At the HSE06 hybrid DFT level, a Pr dopant on a Cd site in CdCu<sub>2</sub>GeTeSe<sub>3</sub> (Cm) (remark: 4f levels left out) shows a (1+/0) charge transition level above the VBM of 0.80 eV and a (1+/0) charge transition level below the CBM of 0.00 eV.
According to r2SCAN+rVV10 with HSE06 band edges, Nd on Cd's site in CdZn3Se4 (P-4m2) (remark: 4f levels left out) has a (1+/0) charge transition level above the VBM of 2.09 eV and a (1+/0) charge transition level below the CBM of 0.02 eV.